Simulation summary

Calculations on La3Os in Pnma with isotropic Eliashberg theory in r2SCAN yield a superconducting critical temperature Tc from the isotropic Eliashberg equations of 6.2 K.
With isotropic Eliashberg theory in r2SCAN, we obtain for GaNb3C in #63 a superconducting critical temperature Tc from the isotropic Eliashberg equations of 1.7 K.
Calculations on Sc2NaS3 in #164 (spin-orbit: if heavy) with isotropic Eliashberg theory in r2SCAN yield a superconducting critical temperature Tc from the isotropic Eliashberg equations of 0.2 K.
Calculations on CuRhNd in #62 (spin-orbit: if heavy) with isotropic Eliashberg theory in r2SCAN yield a superconducting critical temperature Tc from the isotropic Eliashberg equations of 0.0 K.
With isotropic Eliashberg theory in PBEsol, we obtain for Ga4Ni2Er3 in #12 a superconducting critical temperature Tc from the isotropic Eliashberg equations of 2.2 K.
Calculations on ZnCu2Zr in #225 with isotropic Eliashberg theory in r2SCAN yield a superconducting critical temperature Tc from the isotropic Eliashberg equations of 0.0 K.
With isotropic Eliashberg theory in r2SCAN, we obtain for IrSc3B7 in #63 a superconducting critical temperature Tc from the isotropic Eliashberg equations of 0.0 K.
With isotropic Eliashberg theory in r2SCAN, we obtain for Mo5W in #65 a superconducting critical temperature Tc from the isotropic Eliashberg equations of 0.3 K.
With isotropic Eliashberg theory in r2SCAN, we obtain for Sc2BiTe in Pbcm a superconducting critical temperature Tc from the isotropic Eliashberg equations of 0.0 K.
Calculations on CaRhIn in Pnma with isotropic Eliashberg theory in r2SCAN yield a superconducting critical temperature Tc from the isotropic Eliashberg equations of 0.0 K.
With isotropic Eliashberg theory in r2SCAN, we obtain for ZrMoGe in Pnma a superconducting critical temperature Tc from the isotropic Eliashberg equations of 0.0 K.
Calculations on NaCl-type TmP with isotropic Eliashberg theory in r2SCAN yield a superconducting critical temperature Tc from the isotropic Eliashberg equations of 0.0 K.
Calculations on Nb2ZrC3 in #164 with isotropic Eliashberg theory in PBEsol yield a superconducting critical temperature Tc from the isotropic Eliashberg equations of 5.6 K.
With Eliashberg theory (on r2SCAN's linear response, with PBEsol's spin-orbit correction), we obtain for Ta2Ge in #140 (spin-orbit: if heavy) a superconducting critical temperature Tc from the isotropic Eliashberg equations of 1.3 K, an anisotropic Eliashberg Tc (r2SCAN, with any spin-orbit correction) of 1.7 K, a λ of 0.54, an α²F-weighted log-average phonon energy from r2SCAN, including any correction for SOC of 12.8 meV, a linear specific heat coefficient γel (r2SCAN, incl. any SOC correction) of 5.39 mJ/(mol K²) and an intrinsic London penetration depth from r²SCAN, with any correction for spin-orbit coupling of 90 nm. Experimentally, Ta2Ge (phase not stated) has a superconducting temperature of 1.6 K.
Calculations on Nb2O3 in #15 with isotropic Eliashberg theory in r2SCAN yield a superconducting critical temperature Tc from the isotropic Eliashberg equations of 0.0 K.
Calculations on ZnSr2GeSi2 in #25 (spin-orbit: if heavy) with isotropic Eliashberg theory in r2SCAN yield a superconducting critical temperature Tc from the isotropic Eliashberg equations of 1.6 K.